{"formula": "Pb₂MgMoO₆", "sg": "I4/m", "xc": "LDA", "remark": "doubtful", "hole mass (harmonic mean over directions) [m_e]": 0.733}
{"formula": "ScSbSe₂Te", "sg": "R3m", "xc": "MACE-MPA-0+D3(BJ) (machine-learned potential)", "volume [Å³/atom]": 26}